Simulation summary

compound	space group	case	functional	remark	result
FeYGe	I4/mmm	-	DFT-PBEsol	-	formation energy -0.6 eV/atom
AlPtRhHf	I-4m2	substitutional gallium impurity at the aluminum site (Ga_Al), 1 of 8 replaced	DFT-PBEsol	-	density of states N(E) averaged over approximately E_F ± 0.4 eV 0.332 states/eV per atom
Sn4Au4Cu3In(1 0 0)	C2/m	d_slab = 19.9 Å	DFT-r2SCAN	-	electron work function 4.5 eV
ZnCu2AuY4	R-3m	substitutional lithium impurity at the gold site (Li_Au), 1 of 4 replaced	r²SCAN+SOC	-	density of states N(E) averaged over approximately E_F ± 0.4 eV 0.661 states/eV per atom
MgCu2-type Al2Sc	-	neutral aluminum vacancy (V_Al), 24-atom host supercell	DFT-r2SCAN	-	average outward displacement of the defect's nearest neighbors -0.086 Å; displacement d_max of the most displaced host atom 0.095 Å
infinite-layer CuCaO2	-	substitutional tungsten impurity at the calcium site (W_Ca), 25% W substitution	DFT-r2SCAN	-	unit-cell edge length a 3.848 Å; cell parameter along the c axis 3.013 Å; doped-site bond distance d_avg, averaged over the 8 nearest neighbours 2.247 Å; per-atom volume change ΔV/V_0 -4.009 %
ordered Cd0.8Hg0.2O(0 0 1)	I4/m	d_slab = 7.1 Å	N12	doubtful	electron work function 4.8 eV
D019 SnTi3(10-11)	P63/mmc	d_slab = 6.9 Å	r²SCAN-L	doubtful: it includes the strain energy of another functional's geometry	specific surface energy 1.9 J/m2
RbSbS2	P-1	neutral rubidium vacancy (V_Rb) (site 1 of 2), 32-atom host supercell	DFT-PBEsol	-	total spin moment m_s of the cell 0.995 μ_B; largest on-site spin moment 0.132 μ_B
CrTiZrN3	I4mm	(110) surface, 8.7 Å film	DFT (LDA)	-	total magnetic moment per atom 0.5 μB per atom
NbTi2Zr2N5	R3m	neutral niobium antisite on the zirconium site (Nb_Zr) (site 2 of 2), 40-atom cell, chemical potentials of the pure elements	DFT-r2SCAN	-	formation enthalpy 1.3 eV
YSi3	I4/mmm	substitutional vanadium impurity at the yttrium site (site 2 of 2), 1 of 8 replaced	r²SCAN+D3(BJ)	-	density of states N(E) averaged over approximately E_F ± 0.4 eV 0.364 states/eV per atom; spin polarisation in the vicinity of the Fermi level 6.72 %; largest on-site spin moment 2.362 μ_B
SnPtRh2	P4/mmm	neutral rhodium vacancy (V_Rh), 32-atom host supercell	DFT-r2SCAN	-	density of states N(E) averaged over approximately E_F ± 0.4 eV 0.808 states/eV per atom
ordered HfTe0.5Se2.5	Pm	-	optB86b-vdW	-	calculated bandgap 0.0 eV
InFeSc2(1 1 0)	P4/mmm	d_slab = 9.0 Å	TASK	doubtful	electron work function 3.7 eV
Zr2MnPt9	P4/mmm	-	PBEsol+DMFT	-	largest paramagnetic-state d-shell local moment at long times 4.217 μ_B; maximum equal-time d-shell moment 4.290 μ_B
AuNiPd2	R-3m	-	MACE-MPA-0 (machine-learned potential)	-	wavenumber of the lowest-lying optical phonon at the Brillouin zone centre (negative if imaginary) 53.65 cm^-1
In2Rh3Mg(10-10)	P-3m1	d_slab = 7.7 Å	HISS	doubtful: it includes the strain energy of another functional's geometry	specific surface energy 2.0 J/m2
Sn3CuAu2	P6322	-	PET-MAD-S 1.6 (machine-learned potential)	-	volume per atom 22 Å³/atom
AgLi2AsTe4	I-42m	-	DFT-PBEsol	-	volume per atom 29 Å³/atom
SrCl4	P-1	substitutional tellurium impurity at the chlorine site (Te_Cl) (site 3 of 4), 1 of 24 replaced	WC	-	substitution energy E_sub 1.0 eV
UO3	P212121	(100) surface, 5.2 Å film	r²SCAN+rVV10	-	E_vac − E_CBM 5.7 eV
ZnPt2SrGe(1 0 0)	I-4m2	d_slab = 4.3 Å	DFT-PBEsol	doubtful	electron work function 3.6 eV
PtCo2(0 0 1)	I41/amd	d_slab = 11.0 Å	DFT-r2SCAN	-	electron work function 4.9 eV